Simulation summary

Task: estimate the DLPNO-CCSD(T)/CBS//B3LYP-D4 plus ωB97M-V/SMD solvation result for the aqueous cleavage of the Si-H bond of SiH(NH2)2-H (a cluster model of hydrogen-rich nitride or polysilazane) by water (in neat water with 3 additional explicit waters, associative route) (remark: this method missed its lab check).
Answer: free energy of the pre-reaction complex with respect to the isolated reactants at 25 °C 17.3 kJ mol⁻¹, ΔG‡(TS1) vs. separated reactants (Si–O formation + H transfer, 25 °C) 79.2 kJ mol⁻¹, ΔG for forming the first intermediate, an adduct, from the separate reactants at 25 °C 61.5 kJ mol⁻¹, relative Gibbs energy of the adduct INT2 (25 °C, separated reactants as zero) -11.5 kJ mol⁻¹, Gibbs free energy of TS3 (2 H transfers) relative to the separated reactants at 25 °C 25.7 kJ mol⁻¹ and Gibbs free energy change for forming the third intermediate (adduct) from the isolated reactants at 25 °C -28.9 kJ mol⁻¹

Q: What does ωB97M-V/SMD//B3LYP-D4 give for the aqueous cleavage of the Si-O bond of Si(OH)2-O in the ring Si(OH)2O(SiH2O)2 (a cluster model of strained SiO2) by F⁻ with NH4⁺ (3 extra explicit H2O, [preassociated etchant] = 1 M, associative mechanism) (remark: this method missed its lab check)?
A: The free energy of the pre-reaction complex with respect to the isolated reactants at 25 °C is 14.6 kJ mol⁻¹, the ΔG of TS1 for Si-F bond formation at 25 °C with respect to the separate reactants is 32.6 kJ mol⁻¹, the ΔG of the adduct intermediate with respect to the separate reactants at 25 °C is 19.2 kJ mol⁻¹, the relative free energy of TS2 at 25 °C (Si-O cleavage, separated reactants taken as zero) is 46.6 kJ mol⁻¹ and the relative free energy of the product complex (PC) at 25 °C, with the sum of the isolated reactants set to zero is 14.3 kJ mol⁻¹.

Task: estimate the r²SCAN-D4/SMD//B3LYP-D4 result for the wet-chemical oxidation of the Ge-Si bond in SiGe (GeH(SiH3)(OH)-SiH3 cluster) by F⁻-containing aqueous H2O2 (nonconcerted oxidation, 3 additional explicit H₂O, 1 M preformed etchant complex) (remark: this method missed its lab check).
Answer: free energy of the pre-reaction complex with respect to the isolated reactants at 25 °C 5.5 kJ mol⁻¹, ΔG‡(TS1) vs. separated reactants (Si–O formation + H transfer, 25 °C) 57.4 kJ mol⁻¹, IM1 Gibbs energy minus the sum of the isolated reactant Gibbs energies (bond unbroken, T = 25 °C) 45.9 kJ mol⁻¹, ΔG‡ of TS2 (2 H transfers) measured from the separated reactants at 25 °C 57.4 kJ mol⁻¹, ΔG(Int2) relative to separated reactants at 25 °C, with the bond still whole 47.9 kJ mol⁻¹ and Gibbs energy of the third transition state relative to the separated reactants (Ge-O forms, Ge-Si breaks, O-O breaks and 2 H transfers, 25 °C) 50.4 kJ/mol

Q: What does ωB97M-V/C-PCM//B3LYP-D4 give for the aqueous cleavage of the Si-C bond of SiF3-CH2F (a cluster model of a low-k film, as made or after a plasma) by water (in neat water with 3 additional explicit waters, associative route) (remark: this method missed its lab check)?
A: The free energy of the pre-reaction complex with respect to the isolated reactants at 25 °C is 35.3 kJ mol⁻¹, the ΔG‡(TS1) vs. separated reactants (Si–O formation + H transfer, 25 °C) is 39.0 kJ mol⁻¹, the ΔG of the adduct intermediate with respect to the separate reactants at 25 °C is 16.2 kJ mol⁻¹, the G_rel(TS2) at 25 °C (Si–C bond rupture and H transfer, separated reactants = 0) is 139.0 kJ mol⁻¹ and the relative free energy of the product complex (PC) at 25 °C, with the sum of the isolated reactants set to zero is -92.5 kJ mol⁻¹.

Task: estimate the ωB97M-V/C-PCM//B3LYP-D4 result for the aqueous cleavage of the Hf-O bond of Hf(OH)3-OY(OH)2(H2O) (a cluster model of doped or mixed HfO2) by acid hydrolysis with H3O⁺ (3 further explicit waters, etchant at 1 mol/L, hydrolysis) (remark: this method missed its lab check; includes the metal's uptake of water; the metal may hold too few waters; forms with a further bridge, which can be much lower, were left out).
Answer: free energy of the pre-reaction complex with respect to the isolated reactants at 25 °C -199.6 kJ mol⁻¹

Task: estimate the r²SCAN-D4/SMD//B3LYP-D4 result for Ge-Si bond oxidation in an aqueous medium with ClO⁻ as the oxidant (SiGe represented by a GeH2(OH)-SiH3 cluster) (with 3 extra water molecules treated explicitly, 1 mol L⁻¹ etchant, oxidation via a multistep mechanism) (remark: this method missed its lab check).
Answer: free energy of the pre-reaction complex with respect to the isolated reactants at 25 °C 16.6 kJ mol⁻¹, ΔG of the adduct intermediate with respect to the separate reactants at 25 °C 28.7 kJ mol⁻¹, ΔG(TS2) relative to separated reactants at 25 °C, Si–O forms, Ge–Si breaks and O–Cl breaks 43.8 kJ mol⁻¹ and relative free energy of the product complex (PC) at 25 °C, with the sum of the isolated reactants set to zero -405.7 kJ mol⁻¹

Task: estimate the r²SCAN-D4/SMD//B3LYP-D4 result for the aqueous oxidation of the Ge-Si bond of GeH(SiH3)(OH)-SiH3 (a cluster model of SiGe) by H2O2 with NH3 (3 further explicit waters, etchant at 1 mol/L, its parts already together, multistep oxidation) (remark: this method missed its lab check).
Answer: free energy of the pre-reaction complex with respect to the isolated reactants at 25 °C 18.9 kJ mol⁻¹, ΔG‡(TS1) vs. separated reactants (Si–O formation + H transfer, 25 °C) 44.8 kJ mol⁻¹, Gibbs energy change on forming the intermediate (bond not yet broken) from the isolated reactants at 25 °C 34.3 kJ mol⁻¹, Gibbs energy of the second transition state relative to the separated reactants (Ge-O forms, Ge-Si breaks, O-O breaks and 2 H transfers, 25 °C) 28.2 kJ/mol and relative free energy of the product complex (PC) at 25 °C, with the sum of the isolated reactants set to zero -423.4 kJ mol⁻¹

Q: What does r²SCAN-D4/SMD//B3LYP-D4 give for the aqueous cleavage of the Si-Ge bond of Si(GeH3)2(OH)-GeH3 (a cluster model of SiGe) by F⁻ with NH4⁺ (3 further explicit waters, etchant at 1 mol/L, its parts already together, associative path) (remark: this method missed its lab check)?
A: The free energy of the pre-reaction complex with respect to the isolated reactants at 25 °C is 13.1 kJ mol⁻¹, the ΔG for forming the first intermediate, an adduct, from the separate reactants at 25 °C is 30.9 kJ mol⁻¹, the relative free energy of TS2 at 25 °C (Si-Ge cleavage, separated reactants taken as zero) is 47.8 kJ mol⁻¹, the ΔG(IM2) relative to isolated reactants (bond cleaved, new group on central atom, T = 25 °C) is 36.2 kJ mol⁻¹, the free energy of the H-transfer transition state TS3 relative to the isolated reactants at 25 °C is 29.0 kJ mol⁻¹ and the relative free energy of the product complex (PC) at 25 °C, with the sum of the isolated reactants set to zero is -48.6 kJ mol⁻¹.